Calculated properties

r²SCAN run on hexagonal Mo6Tl2Te3S3 (space group #189), nonmagnetic calculation finished: formation energy = -0.52 eV per atom
GGA-PBEsol run on orthorhombic AlMn2CrB4 (space group #47) finished: volume = 8.3 Å³ per atom
r2SCAN+rVV10 run on trigonal K3As7 (space group #147) finished: magnetic moment = 0.00 μB per atom
r²SCAN run on CaRh2Ge2 (space group I4/mmm) finished: shear modulus = 63 GPa, Young's modulus = 160 GPa